First-principles data

We ran LDA on L12 MnPt3 and found that its net spin moment is 1.0 μ_B/atom. In experiments on MnPt3 (Pm-3m), the saturation moment per atom is 1.03 μB (Cu3Au type, 77 K). We ran r2SCAN+D3(BJ) on Sc2TiGaO (P4/mmm) and found that its net spin moment is 0.2 μ_B/atom.